Calculated properties

Crystal & Space group & Case & Method & Remark & Result \\
\hline
a-In–Ga–Zn–O with cation ratio In:Ga:Zn = 2:1:1 & - & In atom (with a share of the trapped electrons; neighbours O at 2.06, 2.14 and 2.16 Å; nearest metal Ga at 2.66 Å; 1.77 Å from the defect) at an O vacancy with one H 2.3 Å away (charge -1; as H on metal; the missing O was bonded to 1 In, 1 Ga and 1 Zn; the metals nearest to the vacant site are Ga at 1.6 Å, In at 1.8 Å, Zn at 2.6 Å, Zn at 2.9 Å and Ga at 3.4 Å) & r²SCAN & not checked against measurements; a learned potential made the glass; metals trap two of the electrons, and in HSE06 such forms are almost never as stable as charge +1; without the cell's charged background, about 0.2 eV higher per unit of positive charge; with the core hole its sign may differ & ΔEB(In 1s, initial state) with respect to the pristine-film In average 0.03 eV; initial-state indium 1s core-electron binding energy minus that of the same atom without the defect 0.25 eV \\
wurtzite Al₀.₆₇Sc₀.₃₃N co-doped with Ca (8.33% of cation sites) and Ti (8.33% of cation sites) & - & stress-free, one quasi-random Al24Sc16Ti4Ca4N48 cell & r²SCAN & the same calculation in HSE06 missed its lab check & theoretical energy band gap (counting any defect levels) 1.93 eV \\
m-zirconia & - & F–Cl complex (Fᵢ–Cl(O)), charge -1, spin 1/2, on the O site with 3 Zr at a mean 2.09 Å, about C1 symmetry, nucleus: Zr with 7 O at 2.06 to 2.28 Å, 3.16 Å from the atom with the most spin & PBEsol on HSE06 geometries & - & Voronoi atomic spin population ρ 0.133 electrons \\
gaseous GeMe2(iPr) & - & name: isopropyldimethylgermanium & G0W0@ωB97X-D3(BJ)//ωB97X-D3(BJ) & not checked against measurements & ionization energy of occupied level 7, counted from the highest, degenerate levels grouped 12.2 eV; ionization energy of occupied level 8, counted from the highest, degenerate levels grouped 13.6 eV; ionization energy of occupied level 9, counted from the highest, degenerate levels grouped 13.9 eV; ionization energy of occupied level 10, counted from the highest, degenerate levels grouped 14.2 eV; ionization energy of occupied level 11, counted from the highest, degenerate levels grouped 14.6 eV; ionization energy of occupied level 12, counted from the highest, degenerate levels grouped 15.3 eV \\
zincite (zinc oxide) & - & Pb atom occupying a Zn lattice site, in its lowest form at each charge & HSE & not checked against measurements & lowest principal value of the defect elastic dipole, q = +1, Fermi energy at the valence-band maximum (expansion positive) 11.7 eV; middle principal elastic dipole moment at charge +1, Fermi level at VBM (sign convention: positive expands the crystal) 13.0 eV; maximum principal elastic dipole, charge +1, EF − E_VBM = 0 (positive for expansion) 13.0 eV \\
polar o-Hf₀.₂₅Zr₀.₇₅O₂ with 12.5% of the cations replaced by Ga and 3.12% of the O sites left vacant as compensation & - & stress-free, one quasi-random Zr21Hf7Ga4O62 cell, single domain, axis 1 the long one and 3 along the polarization as counted from fluorite & GGA-PBEsol & not checked against measurements; the polar phase is strongly distorted & e33 -1.46 C/m²; e31 -0.92 C/m²; e32 -1.92 C/m²; e15 -0.07 C/m²; e24 0.89 C/m² \\
the reaction Cu(iPr-amd)* → Cu(CH3CH(CH2)NC(CH3)NCH(CH3)CH3)* + H* on Al-terminated θ-CuAl2(001) precovered with 1.1 iPr-amd per nm² & - & 1.83 nm² cell, iPr-amd: N,N'-diisopropylacetamidinate & harmonic transition-state theory on r²SCAN+rVV10//rev-vdW-DF2 & the same calculation in rev-vdW-DF2 missed its lab check on clean surfaces' barriers; may be too fast, as any rise to the separated fragments isn't counted & log10 of the forward rate constant in s⁻¹ at 200 °C -3.5; log10 of the forward rate constant in s⁻¹ at 300 °C -0.8; log10 of the forward rate constant in s⁻¹ at 400 °C 1.2; log10(reaction probability per collision from the gas) at 300 °C, site blocking by the layer ignored 0.0 \\
Co (cobalt) & Fm3̄m & in shear on (111) along [1-10], other stresses relaxed & GGA-PBEsol & - & total magnetic moment per 1-atom cell at 14% shear strain 1.64 μ_B; total magnetic moment per 1-atom cell at 17.5% shear strain 1.65 μ_B \\
OH/H-terminated Ge(100)-(2×1) (one of each per dimer, all OH on one side of the row) & - & etch step (*Ge)2(*GeH)Ge(OH) + HCl(g) → (*Ge)2GeCl(OH) + *GeH2 (HCl breaking the Ge-Ge dimer bond), at the Ge that starts bonded to O at 1.80, Ge at 2.44, Ge at 2.45 and Ge at 2.51 Å, whose 2.51 Å bond breaks, 1.28 nm² cell & HSE06-D3(BJ)//r²SCAN+rVV10 & not checked against measurements & relative energy of the product (separated reactants = 0) -0.67 eV \\
otherwise unpassivated InN(101̄0) surface & - & reaction GeH4(g) + NH2* → NH(GeH3)* + H2(g) (exchange with a surface group; the two bonds swap partners) at a surface In atom, a neighbouring N bears H, 1.61 nm² cell & transition-state theory on r²SCAN+rVV10 & not checked against measurements; the surface rearranged as it relaxed & lg(r/s⁻¹) per free surface site, gas → TS, 1 Torr, 400 °C 1.2; lg(r/s⁻¹) per free surface site, gas → TS, 1 Torr, 550 °C 1.5; lg(r/s⁻¹) per free surface site, gas → TS, 1 Torr, 700 °C 1.8; log10 k (s⁻¹) for barrier crossing starting from an intermediate, 400 °C 5.6; log10 k (s⁻¹) for barrier crossing starting from an intermediate, 550 °C 7.0; log10 k (s⁻¹) for barrier crossing starting from an intermediate, 700 °C 7.9 \\
gas-phase proton-transfer reaction Ru(CH₃O)F₄ + CH₃OH → Ru(CH₃O)₂F₃ + HF & - & - & PBE0-D3(BJ)//ωB97X-D3(BJ) & the same calculation in ωB97M-V missed its lab check on transition metals' reaction enthalpies; a ground state's spin is unsure & H(products) − H(reactants) at 298 K -15.9 kJ mol⁻¹ \\
MgO (magnesium oxide) & Fm3̄m & Ti–Li complex (Ti(Mg)–Li(Mg)), charge +1, atom: O with 1 Ti at 1.93 Å, 4 Mg at 2.10 to 2.26 Å and 1 Li at 2.25 Å, 1.9 Å from the defect & r²SCAN & - & O Bader charge q (ground state) -1.47 e; defect-induced change in the Bader charge on oxygen 0.20 e \\
Si(100)-(2×1), with one OH and one H on each dimer, and every OH on the same side of the row & - & N atom (in C3HCoNO4; bonded to H, O and Co, and to Si of the surface) of reacted Co(CO)3(NO) (turned into C3HCoNO4 (with H from the slab, on Si)), coverage 0.85 per nm² & PBEsol ΔSCF on r²SCAN+rVV10 geometries & not checked against measurements; the surface is metastable, as it has a lower form; other products may be lower; less sure, as electrons probably drifted into a level that the hole pulls down & XPS chemical shift of N 1s vs. N bonded to O and Co in the free Co(CO)₃(NO) molecule -3.94 eV \\
Ga replacing Hf near the interface of an amorphous HfO₂ layer on amorphous In₃GaZn₂O₈ & - & 0.7 Å into the amorphous HfO2 from interface 2, at a site bonded to 8 O, Fermi level at the VBM of amorphous In3GaZn2O8, against α-Ga and hcp Hf & HISS & one site in one model; a hybrid's energy for a metal is a doubtful reference; not checked against measurements & formation energy (q = 0) 7.59 eV; formation energy (q = -1) 9.15 eV \\
the aqueous oxidation of the Si-Si bond of SiH-Si at a corner of a ten-atom cage cut from silicon and capped with H, as on a (111) face (a cluster model of silicon) by H2O2 with HF & - & 3 further explicit waters, etchant at 1 mol/L, its parts already together, one-step oxidation & ωB97M-V/SMD//B3LYP-D4 & this method missed its lab check; the change with temperature is unreliable & Gibbs free energy of activation ΔG‡ at 80 °C for the greatest climb from the reactants or any previously reached minimum 143.1 kJ mol⁻¹; base-10 logarithm of the per-bond Eyring rate in s⁻¹ at 80 °C and a pre-associated etchant concentration of 1 mol L⁻¹ -8.3 \\
Ga-Zn-O in the amorphous phase (Ga:Zn at. ratio 2:1) & - & 14 non-hydroxyl O atoms (those within 4 Å of the defect) at interstitial H (charge +1; as a hydroxyl; nearest metals Ga at 2.4 Å, Zn at 2.5 Å, Ga at 2.6 Å, Ga at 3.0 Å and Ga at 3.1 Å) & r²SCAN & not checked against measurements; a learned potential made the glass; without the cell's charged background, about 0.2 eV higher per unit of positive charge & mean initial-state O 1s core-level shift (CLS) in binding energy vs. the same atoms without the defect 0.10 eV \\